Formula	System	Theory	Remark	Highest harmonic vibrational frequency of H [1/cm]	Bader charge of H [e]
interstitial H in loosely packed, low-density amorphous InGaZnO₄ (4.75 g/cm³)	charge -1, with H bonded to Zn at 1.62 Å, Zn at 1.68 Å, and 2.81 Å from the nearest O	DFT-r2SCAN	a learned potential made the glass; this method's wavenumbers just missed their lab check	1601	-0.39